Calculated properties

r2SCAN meta-GGA gives the Mg-Mg pair (Mg<sub>Si</sub>–Mg<sub>Si</sub>) in 4H-SiC (No. 186) (most favourable atomic arrangement for each defect charge) (remark: the spin is unsure; not checked against measurements) a transition level above valence band (+1/0) of 0.11 eV, a pressure coefficient of the transition level's height above the valence band (+1/0) of -1 meV/GPa and a pressure coefficient of the transition level's depth below the conduction band (+1/0) of 3 meV/GPa.
RPBE on r2SCAN geometries predicts that a Pt dopant on a Ti site (Pt<sub>Ti</sub>) in TiTaN<sub>2</sub> (No. 141) (chemically ordered alloy) (remark: not checked against measurements) has a solution energy (against bulk Pt and bulk Ti) of 5.66 eV.